DFT results

When Cd4MgZnS6 (space group P1) is calculated with r²SCANh (remark: doubtful: it includes the strain energy of another functional's geometry), the energy relative to the composition-weighted average of Cd2MgS3 and Cd2ZnS3 in their Cc forms is 1.557 meV/atom.